Computed values

PBEsol run on tetragonal silver zinc iodide Ag2ZnI4 (P-42m, No. 111) finished: energy of formation = -0.53 eV/atom